Computed values

1. AlIn4GaSe6, sheet: PBE mean distance to the nearest neighbour 2.537 Å, height between the outermost atoms 5.211 Å, lattice constant a 6.884 Å, mean distance from Ga to its 4 nearest neighbours 2.531 Å, mean distance from In to its 4 nearest neighbours 2.701 Å
2. monoclinic SnGeSi (Cm, monoclinic), (010) slab, 4.2-Å-thick slab passivated with hydrogen: HSE06 electron affinity 2.87 eV
3. Hf2SeTe3 (P3m1), neutral Hf vacancy (next to 3 Se and 3 Te), 24-atom cell: LDA density of states within about 0.4 eV of the Fermi level 0.369 states/eV per atom
4. monoclinic In8Se5S3 (Pm, monoclinic), neutral sulfur antisite on the selenium site (SSe) (site 1 of 5), 32-atom simulation cell: PBE0 computed widest gap near the Fermi level 1.895 eV, computed gap between filled and empty levels 1.895 eV
5. Cd2SbTaAs4 (Pmm2), S substituting for As (next to 2 Cd and 2 Sb), 1 in 16: r2SCAN computed widest gap near the Fermi level 0.274 eV, computed gap between filled and empty levels 0.000 eV
6. trigonal magnesium cadmium zinc sulfide MgCdZn2S4 (P3m1, trigonal): PBE electron effective mass 0.18 m_e
7. CaAl2Si2 (P-3m1), Zn substituting for Al, 1 in 12: PBE substitution energy 0.38 eV
8. rhombohedral magnesium zinc oxide MgZnO2 (R-3m, rhombohedral), (10-10) slab, film thickness 5.2 Å: LDA computed band gap 0.64 eV [lab value: Mg0.5Zn0.5O (alloy): band gap 4.5 eV (film, metastable solid solution)]
9. monoclinic tungsten molybdenum oxide WMoO6 (P2_1, monoclinic): r2SCAN0 computed widest gap near the Fermi level 3.475 eV, computed gap between filled and empty levels 3.475 eV
10. orthorhombic Sn2SiGeO8 (Cmmm, orthorhombic): PBEsol volume 10.4 Å³/atom
11. cubic Mn3Ga (Fm-3m), Ti substituting for Mn (next to 8 Mn), 1 in 24: PBE (remark: not the ground state; doubtful) density of states within about 0.4 eV of the Fermi level 1.148 states/eV per atom, spin polarisation near the Fermi level -4.82 %, net spin moment of the cell 30.73 μB, largest spin moment on one atom 1.442 μB
12. triclinic SnGe2Te2Se (P1, triclinic): r2SCAN (remark: doubtful: it includes the strain energy of another functional's geometry) energy of mixing from SnGe2Te3 and SnGe2Se3 in the Cm structure 2.600 meV/atom
13. Mg6S3Te2Se (P31m), (10-10) surface, 6.4 Å film: CHGNet 0.3.0 (machine-learned potential) surface energy 0.31 J/m2
14. rhombohedral GeSiCSn (R3m, rhombohedral), indium substitutional on silicon (InSi), site fraction 1/7: PBEsol density of states within about 0.4 eV of the Fermi level 0.127 states/eV per atom
15. rhombohedral Cd2SSe (R-3m, rhombohedral): WC (remark: doubtful) density of states within about 0.2 eV of the Fermi level 0.129 states/eV per atom
16. orthorhombic tungsten molybdenum silicide W3MoSi8 (Cmmm, orthorhombic): PBE density of states within about 0.4 eV of the Fermi level 0.133 states/eV per atom
17. FeB-type lanthanum monosilicide (Pnma, orthorhombic), indium substitutional on silicon (InSi), 25% In doping: PBE density of states within about 0.4 eV of the Fermi level 0.875 states/eV per atom
18. orthorhombic Mn-Co-Ni compound MnCo2Ni (Pmm2, orthorhombic), (110) slab, film thickness 8.2 Å: r2SCAN+rVV10 magnetic moment 2.01 μB/atom
19. hexagonal MoNb2CN2 (P-6m2, hexagonal), (11-20) slab, film thickness 8.9 Å: MACE-MPA-0 (machine-learned potential) surface energy 2.15 J/m2
20. tetragonal lutetium titanium nitride LuTiN2 (P4/mmm, tetragonal), (110) slab, film thickness 4.5 Å: PBE density of states within about 0.2 eV of the Fermi level 0.493 states/eV per atom
21. Rh3Co2Al5 (C2/m), (100) surface, 12.0 Å film: r2SCAN work function 4.52 eV
22. alpha-cristobalite silicon dioxide: revPBE computed band gap 5.74 eV [lab value: SiO2 (amorphous, fused silica): band gap 8.7 eV]
23. zinc-blende AlAs (F-43m), (110) surface, 8.0 Å film: WC electron affinity 4.24 eV [lab value: AlAs (zincblende, F-43m): electron affinity 3.5 eV (298 K)]
24. tetragonal TlGaSe2 (thallium gallium selenide) (I4/mcm, tetragonal), (100) slab, film thickness 15.6 Å: MACE-MPA-0 (machine-learned potential) surface energy 0.13 J/m2
25. Pt2GeSi, slab model of the (100) surface, film thickness ~7 Å, plane indexed on the ordered lattice: PBEsol lattice constant a 5.707 Å, lattice constant b 6.015 Å, mean distance to the nearest neighbour 2.403 Å, height between the outermost atoms 5.794 Å
26. KLiBi2O6 (R32): PBEsol+D3 formation energy -1.12 eV/atom
27. orthorhombic Co-Pt-Al compound Co2PtAl (Pmmm, orthorhombic), (110) slab, film thickness 4.3 Å: PBEsol magnetic moment 0.83 μB/atom
28. MgCd3S2Se2 (Cm): PBEsol shortest distance between two atoms 2.481 Å
29. orthorhombic lead tin oxide PbSnO2 (Imma, orthorhombic), (110) slab, film thickness 5.9 Å: HSE06@PBE computed band gap 1.87 eV
30. tetragonal Zr-Os-Cu compound Zr2OsCu (P4/mmm, tetragonal), (110) slab, film thickness 6.9 Å: PBE surface energy 1.61 J/m2
31. thortveitite (Sc2Si2O7) (C2/m): HSE06 computed band gap 6.49 eV
32. YCl, sheet: LDA density of states within about 0.4 eV of the Fermi level 1.081 states/eV per atom